DFT results

[r2SCAN] Sc2HfP3 in C2/m: per-atom electron population of the occupied Sc(3d) states = 1.9, DOS-weighted average of E − EF over occupied Sc 3d states = -3.26 eV, per-atom electron population of the occupied Hf(5d) states = 3.0, per-atom electron population of the occupied P(3p) states = 4.0, DOS-weighted average of E − EF over occupied P 3p states = -3.61 eV
[r²SCAN+rVV10] C₁₄H₁₅N₃O in P2₁: per-atom electron population of the occupied N(2p) states = 3.7, DOS-weighted average of E − E_VBM over occupied N 2p states = -4.33 eV
[r²SCAN+rVV10] Cs₂PtVS₄ in Fddd: per-atom electron population of the occupied S(3p) states = 4.7, DOS-weighted average of E − E_VBM over occupied S 3p states = -3.24 eV
[r²SCAN+rVV10] La₇PtCl₁₂ in R3̄: per-atom electron population of the occupied Cl(3p) states = 5.4, DOS-weighted average of E − EF over occupied Cl 3p states = -5.84 eV
[r2SCAN] La₃NiZn in C2/m: per-atom electron population of the occupied La(5d) states = 2.5, DOS-weighted average of E − EF over occupied La 5d states = -1.47 eV, per-atom electron population of the occupied La(4f) states = 0.2, DOS-weighted average of E − EF over occupied La 4f states = -1.13 eV, per-atom electron population of the occupied Ni(3d) states = 8.8, DOS-weighted average of E − EF over occupied Ni 3d states = -1.86 eV
[r²SCAN+U+rVV10] EuMnI₄ in P2/m: per-atom electron population of the occupied Eu(5d) states = 1.4, per-atom electron population of the occupied Eu(4f) states = 7.0, DOS-weighted average of E − E_VBM over occupied Eu 4f states = -0.12 eV, per-atom electron population of the occupied Mn(3d) states = 5.2, DOS-weighted average of E − E_VBM over occupied Mn 3d states = -6.03 eV, per-atom electron population of the occupied I(5p) states = 5.4
[r2SCAN] LaCuC in C2/m: per-atom electron population of the occupied C(2p) states = 3.0, DOS-weighted average of E − EF over occupied C 2p states = -4.36 eV
[r²SCAN+rVV10] Y₃In₃ZrSe₈ in R3̄m: per-atom electron population of the occupied Y(4d) states = 1.8, per-atom electron population of the occupied In(5s) states = 1.8, DOS-weighted average of E − E_VBM over occupied In 5s states = -3.78 eV, per-atom electron population of the occupied In(5p) states = 1.0, per-atom electron population of the occupied Zr(4d) states = 2.6, per-atom electron population of the occupied Se(4p) states = 4.6
[r2SCAN] CrPd₉Al₂ in P4/mmm: per-atom electron population of the occupied Cr(3d) states = 4.8, DOS-weighted average of E − EF over occupied Cr 3d states = -1.86 eV, per-atom electron population of the occupied Pd(4d) states = 9.3, DOS-weighted average of E − EF over occupied Pd 4d states = -2.85 eV, per-atom electron population of the occupied Al(3p) states = 1.9, DOS-weighted average of E − EF over occupied Al 3p states = -3.96 eV
[r2SCAN] LaAu₁₀Al₂ in Fmmm: per-atom electron population of the occupied La(5d) states = 2.0, DOS-weighted average of E − EF over occupied La 5d states = -3.63 eV, per-atom electron population of the occupied La(4f) states = 0.2, DOS-weighted average of E − EF over occupied La 4f states = -2.71 eV, per-atom electron population of the occupied Au(5d) states = 9.7, DOS-weighted average of E − EF over occupied Au 5d states = -4.85 eV
[r2SCAN] TiRhAu in Cmcm: per-atom electron population of the occupied Ti(3d) states = 2.8, DOS-weighted average of E − EF over occupied Ti 3d states = -2.36 eV, per-atom electron population of the occupied Rh(4d) states = 8.3, DOS-weighted average of E − EF over occupied Rh 4d states = -2.91 eV, per-atom electron population of the occupied Au(5d) states = 9.6, DOS-weighted average of E − EF over occupied Au 5d states = -5.23 eV
[r²SCAN+rVV10] NpSn₂Cl₈ in C2/m: per-atom electron population of the occupied Np(6d) states = 2.1, per-atom electron population of the occupied Np(5f) states = 3.9, DOS-weighted average of E − E_VBM over occupied Np 5f states = -0.85 eV, per-atom electron population of the occupied Sn(5s) states = 1.9, DOS-weighted average of E − E_VBM over occupied Sn 5s states = -4.58 eV, per-atom electron population of the occupied Sn(5p) states = 1.3
[r²SCAN+rVV10] CeAmPo₆ in Amm2: per-atom electron population of the occupied Ce(5d) states = 2.1, DOS-weighted average of E − EF over occupied Ce 5d states = -2.36 eV, per-atom electron population of the occupied Ce(4f) states = 1.2, DOS-weighted average of E − EF over occupied Ce 4f states = -0.37 eV, per-atom electron population of the occupied Am(6d) states = 2.0, DOS-weighted average of E − EF over occupied Am 6d states = -3.46 eV
[r2SCAN] TmIn₃ in Pm3̄m: per-atom electron population of the occupied Tm(5d) states = 2.4, DOS-weighted average of E − EF over occupied Tm 5d states = -2.32 eV, per-atom electron population of the occupied In(5s) states = 1.1, DOS-weighted average of E − EF over occupied In 5s states = -5.58 eV, per-atom electron population of the occupied In(5p) states = 2.0, DOS-weighted average of E − EF over occupied In 5p states = -3.29 eV
[r2SCAN] Ti₄TaN₄ in I4/m: per-atom electron population of the occupied Ti(3d) states = 2.6, DOS-weighted average of E − EF over occupied Ti 3d states = -3.31 eV, per-atom electron population of the occupied Ta(5d) states = 3.6, DOS-weighted average of E − EF over occupied Ta 5d states = -3.10 eV, per-atom electron population of the occupied N(2p) states = 4.2, DOS-weighted average of E − EF over occupied N 2p states = -5.62 eV
[r2SCAN] GdY3V4O16 in C222: per-atom electron population of the occupied Gd(5d) states = 1.1, DOS-weighted average of E − E_VBM over occupied Gd 5d states = -2.56 eV, per-atom electron population of the occupied Gd(4f) states = 7.1, DOS-weighted average of E − E_VBM over occupied Gd 4f states = -1.85 eV, per-atom electron population of the occupied Y(4d) states = 1.1, DOS-weighted average of E − E_VBM over occupied Y 4d states = -2.55 eV
[r2SCAN] Ag4AuBi in Pmma: per-atom electron population of the occupied Ag(4d) states = 9.9, DOS-weighted average of E − EF over occupied Ag 4d states = -4.81 eV, per-atom electron population of the occupied Au(5d) states = 9.8, DOS-weighted average of E − EF over occupied Au 5d states = -4.51 eV, per-atom electron population of the occupied Bi(6s) states = 1.9, DOS-weighted average of E − EF over occupied Bi 6s states = -11.08 eV
[r2SCAN] ScPdPt in Cmcm: per-atom electron population of the occupied Sc(3d) states = 1.7, DOS-weighted average of E − EF over occupied Sc 3d states = -2.84 eV, per-atom electron population of the occupied Pd(4d) states = 9.3, DOS-weighted average of E − EF over occupied Pd 4d states = -2.94 eV, per-atom electron population of the occupied Pt(5d) states = 9.1, DOS-weighted average of E − EF over occupied Pt 5d states = -3.42 eV
[r²SCAN+U] AgMnV2O7 in C2: per-atom electron population of the occupied Ag(4d) states = 9.8, DOS-weighted average of E − E_VBM over occupied Ag 4d states = -1.77 eV, per-atom electron population of the occupied Mn(3d) states = 4.8, DOS-weighted average of E − E_VBM over occupied Mn 3d states = -4.16 eV, per-atom electron population of the occupied V(3d) states = 2.9, DOS-weighted average of E − E_VBM over occupied V 3d states = -4.51 eV
[r²SCAN+U+rVV10] FrKMnCl4 in P21/m: per-atom electron population of the occupied K(3p) states = 6.0, DOS-weighted average of E − E_VBM over occupied K 3p states = -12.19 eV, per-atom electron population of the occupied Mn(3d) states = 5.2, DOS-weighted average of E − E_VBM over occupied Mn 3d states = -2.49 eV, per-atom electron population of the occupied Cl(3p) states = 5.7, DOS-weighted average of E − E_VBM over occupied Cl 3p states = -1.91 eV
[r²SCAN+rVV10] Ca11SnSb9 in Iba2: per-atom electron population of the occupied Sn(5s) states = 1.7, DOS-weighted average of E − EF over occupied Sn 5s states = -7.83 eV, per-atom electron population of the occupied Sn(5p) states = 2.7, per-atom electron population of the occupied Sb(5s) states = 1.8, DOS-weighted average of E − EF over occupied Sb 5s states = -9.51 eV, per-atom electron population of the occupied Sb(5p) states = 4.6
[r2SCAN] Sr₂Rh₃PdAs₄ in P4̄m2: per-atom electron population of the occupied As(4p) states = 3.7, DOS-weighted average of E − EF over occupied As 4p states = -3.89 eV
[r²SCAN+rVV10] C₂H₁₀F₇N₂Ta in C2/c: per-atom electron population of the occupied C(2p) states = 3.0, DOS-weighted average of E − E_VBM over occupied C 2p states = -3.38 eV, per-atom electron population of the occupied F(2p) states = 5.6, DOS-weighted average of E − E_VBM over occupied F 2p states = -1.96 eV
[r2SCAN] Ta₃Fe₈Al in P3m1: per-atom electron population of the occupied Ta(5d) states = 4.1, DOS-weighted average of E − EF over occupied Ta 5d states = -2.73 eV, per-atom electron population of the occupied Fe(3d) states = 6.8, DOS-weighted average of E − EF over occupied Fe 3d states = -2.63 eV, per-atom electron population of the occupied Al(3p) states = 2.6, DOS-weighted average of E − EF over occupied Al 3p states = -3.72 eV